1. cubic In1 Ti3(110) surface (Fm-3m), 4.6 Å thick: v2-sregTM (remark: doubtful: the cells may differ in a second way, such as a distortion that only some of them made, so their differences needn't come from the stated change) net spin moment 0.03 Bohr magnetons per atom